First-principles data

Q: What does PBEsol on rescaled r²SCAN geometries give for He trapped at a vacancy in Ta (Im-3m) (remark: not checked against measurements)?
A: The base-10 logarithm of the number of vacancies per host atom needed to bind half of the helium atoms at 100 °C is -22.3, the base-10 logarithm of the number of vacancies per host atom needed to bind half of the helium atoms at 400 °C is -12.4 and the base-10 logarithm of the number of vacancies per host atom needed to bind half of the helium atoms at 800 °C is -7.8.

Task: estimate the DFT-r2SCAN result for He trapped at a vacancy of Ti in TiAl3 (I4/mmm) (remark: not checked against measurements).
Answer: base-10 logarithm of the number of vacancies per host atom needed to bind half of the helium atoms at 100 °C -34.9, base-10 logarithm of the number of vacancies per host atom needed to bind half of the helium atoms at 400 °C -19.6 and base-10 logarithm of the number of vacancies per host atom needed to bind half of the helium atoms at 800 °C -12.5

Task: estimate the RPBE on rescaled r²SCAN geometries result for He trapped at a vacancy of Si in Ni2Si (Pnma) (remark: not checked against measurements).
Answer: base-10 logarithm of the number of vacancies per host atom needed to bind half of the helium atoms at 100 °C -34.6, base-10 logarithm of the number of vacancies per host atom needed to bind half of the helium atoms at 400 °C -19.6 and base-10 logarithm of the number of vacancies per host atom needed to bind half of the helium atoms at 800 °C -12.6